## wurtzite GaN with Ge on 18.8% of the cation sites and compensating vacancies on 6.25% of the cation sites, stress-free, one quasi-random Ga36Ge9N48 cell, single domain
r²SCAN results
remark: not checked against measurements
elastic stiffness C11: 324 GPa
elastic stiffness C12: 115 GPa
elastic stiffness C13: 83 GPa
elastic stiffness C33: 353 GPa
elastic stiffness C44: 89 GPa

## monoclinic (P21/c) HfO2 with La on 12.5% of the cation sites and compensating vacancies on 3.12% of the O sites, stress-free, one quasi-random Hf28La4O62 cell
HSE06 on r2SCAN+rVV10 geometries results
remark: not checked against measurements
offset of the highest occupied level from that of the polar Pca2_1 phase, aligned at the anions: -0.10 eV
conduction band edge relative to that of the polar Pca21 phase, with levels aligned at the anions: -0.46 eV

## periodic (100) heterostructure of rutile-structured TiO2 and SnO2, 3 cation planes alternating with 3, P2 cell under zero external stress
GGA-PBEsol results
remark: not checked against measurements
theoretical band-gap energy: 1.96 eV

## beta-gallium oxide (C2/m), Na_Ga, charge -1, spin 1/2, on the Ga site with 6 O at a mean 2.00 Å, about C1 symmetry, nucleus: Ga with 4 O at 1.83 to 1.85 Å, 3.16 Å from the atom with the most spin
HSE results
remark: the isotropic part lacks core polarization
smallest-magnitude principal value of the ⁶⁹Ga hyperfine tensor: -5.93 MHz
intermediate-magnitude principal value of the ⁶⁹Ga hyperfine tensor: -6.86 MHz
⁶⁹Ga principal hyperfine coupling constant (largest in magnitude): -7.34 MHz